Formula  Space group  Method  Result
Ba2FeO5Tl  Cmc21  DFT (r2SCAN)  mean spins with what they induce (Fe) 4.84 μB
AsBr6K2Li  R-3  r2SCAN+rVV10  electron effective mass 0.72 electron masses